First-principles data

MACE-MPA-0+D3(BJ) (machine-learned potential) run on CuC4NH3I (P-1) finished: bulk elastic modulus = 19 GPa